Calculated properties

monoclinic VP2O6 (C2/c) by r2SCAN+U → net magnetic moment μ 0.00 μB/atom